Task: estimate the transition-state theory on RPBE//r2SCAN+rVV10 result for the reaction O-SiMe3* + O3 → O-SiMe2(CH2-OOOH)* (oxidant's insertion; following O-H* + SiMe3(NMe2) → O-SiMe3* + HNMe2; the grafted Si is bonded to one O of the surface) on α-cristobalite SiO2(101) with 4.9 single silanols per nm² (1.63 nm² cell) (remark: not checked against measurements; a spin crossing wasn't calculated; one determinant describes ozone poorly).
Answer: log10 of the rate of crossing the barrier in s⁻¹ (from the gas at 1 Torr, per free site, 100 °C) -9.0, log10 of the rate of crossing the barrier in s⁻¹ (from the gas at 1 Torr, per free site, 200 °C) -6.6, log10 of the rate of crossing the barrier in s⁻¹ (from the gas at 1 Torr, per free site, 300 °C) -4.9 and log10 of the rate of crossing the barrier in s⁻¹ (from the gas at 1 Torr, per free site, 400 °C) -3.8

Q: What does transition-state theory on r2SCAN+rVV10 give for the reaction SiHCl3(g) → SiCl3* + H* (dissociative adsorption) at neighbouring atoms of two dimers in one row (bare Si and bare Si) on clean Si(001)-2×1 (2.36 nm² cell) (remark: this method missed its lab check on barriers; the path was followed in a higher electronic state)?
A: The log10 of the rate of crossing the barrier in s⁻¹ (from the gas at 1 Torr, per free site, 400 °C) is 2.0, the log10 of the rate of crossing the barrier in s⁻¹ (from the gas at 1 Torr, per free site, 600 °C) is 1.9, the log10 of the rate of crossing the barrier in s⁻¹ (from the gas at 1 Torr, per free site, 800 °C) is 1.9, the log10 of the rate of crossing the barrier in s⁻¹ (from the gas at 1 Torr, per free site, 1000 °C) is 2.0, the log10 of the rate constant of crossing the barrier in s⁻¹ (from the adsorbed state, 400 °C) is 10.5 and the log10 of the rate constant of crossing the barrier in s⁻¹ (from the adsorbed state, 600 °C) is 10.9.